First-principles data

| Crystal | Space group | Case | Functional | IP [eV] |
|---|---|---|---|---|
| (110) InKSe2 surface | I-42d | - | DFT (r2SCAN) | 5.4 |
| (100) AgTlTe surface | Pnma | - | DFT (r2SCAN) | 4.3 |
| (001) Mo2ZrO8 surface | C2/m | - | r²SCAN+rVV10 | 9.2 |
| (001) GaAsTe surface | Pnma | - | r²SCAN+rVV10 | 5.2 |
| Gd3FeO6 | Cmc21 | (110) surface | DFT (r2SCAN) | 4.7 |
| (0001) Bi4As2S3 surface | P-3m1 | - | r²SCAN+rVV10 | 6.2 |
| (10-2) Nb2P4O15 surface | P2_1 | - | DFT (r2SCAN) | 9.1 |
| KP3O8 | Pnma | (100) surface | DFT (r2SCAN) | 6.0 |